{"compound": "VO (vanadium(II) oxide)", "space_group": "#131", "experimental value": "VO (rock-salt, Fm-3m): density 5.758 g/cm³ (287 K)", "method": "r2SCAN+U", "density [g/cm³]": 4.59}
{"compound": "Cr3Al2Ge(11-20) surface", "space_group": "#164", "method": "DFT-r2SCAN", "surface energy [J/m²]": 1.09}